Calculated properties

[LAK] L12 Rh3Ta (remark: not checked against measurements): AFS (sum of spin-up and spin-down) = 29.9 Å⁻², vF (Fermi-surface average) = 6.52 ×10⁵ m/s, density of states at the Fermi level = 0.450 states/(eV atom)
[LAK] Ca2GePd3 (space group R-3m) (remark: not checked against measurements): AFS (sum of spin-up and spin-down) = 12.2 Å⁻², vF (Fermi-surface average) = 7.28 ×10⁵ m/s, density of states at the Fermi level = 0.216 states/(eV atom)
[DFT-PBEsol] Rh3W (space group P6_3/mmc) (remark: not checked against measurements): AFS (sum of spin-up and spin-down) = 30.8 Å⁻², vF (Fermi-surface average) = 4.21 ×10⁵ m/s, density of states at the Fermi level = 0.772 states/(eV atom)
[RPBE] B20 RhSi (remark: not checked against measurements): AFS (sum of spin-up and spin-down) = 4.22 Å⁻², vF (Fermi-surface average) = 3.02 ×10⁵ m/s, density of states at the Fermi level = 0.148 states/(eV atom)